Compound	System	Functional	Remark	Result
W/TaN/W via interface, bcc W(110) on both sides, with 7 atomic planes of N-terminated rock-salt TaN(111)	stacking sequence from the bottom, 6:5:6 surface-cell match, coherency strain at most 1.3%, relative azimuthal rotation of close-packed rows between neighbours 19° then 19°	DFT (PBEsol)	the same calculation in r2SCAN missed its lab check; an idealized interface	work of adhesion of the interface between the lower W and the TaN layer 3.18 J/m^2
B20 CoSi(001) / one sheet of graphene / B20 CoSi(001) junction	bottom first, surface-cell ratio 4:15:4, strained no more than 1.5%, each crystal rotated 7° then 7° from the previous one measured between close-packed rows, zigzag rows of the sheet	rev-vdW-DF2	the same calculation in r2SCAN missed its lab check; an idealized interface; a lower structure may exist	work of adhesion (between the lower CoSi and the graphene) 0.43 J/m²
bcc Mo(001) / Cu-terminated θ-CuAl2(001) junction	sequence from the lowest layer up, 4:1 near-coincidence of surface cells, strains within 2.5%, 45° rotation between one crystal's close-packed rows and the next's	r2SCAN meta-GGA	this method missed its lab check; an idealized interface; the two crystals' first layers interlock; a layer is distorted or partly rebuilt; it has moments that may be an artifact; a lower structure may exist	work of adhesion between the lower Mo and the upper CuAl₂ 4.86 J/m^2
the N-terminated rock-salt TaN(111) / hcp Ru(0001) junction	listed from the bottom up, matched at 3:4 surface cells, strained by up to 0.2%, each crystal's close-packed rows turned from the last one's by 30°	DFT (PBEsol)	the same calculation in r2SCAN missed its lab check; an idealized interface; a layer is distorted or partly rebuilt; counted to the lower form of the bare face	work of adhesion (W_adh) between the lower TaN slab and the upper ruthenium slab 2.26 J/m^2
Mo/TaN/Mo via interface, bcc Mo(110) on both sides, with 7 atomic planes of N-terminated rock-salt TaN(111)	stacking sequence from the bottom, 6:5:6 surface-cell match, coherency strain at most 0.9%, relative azimuthal rotation of close-packed rows between neighbours 19° then 19°	DFT (PBEsol)	the same calculation in r2SCAN missed its lab check; an idealized interface	work of adhesion of the interface between the lower Mo and the TaN layer 3.02 J/m^2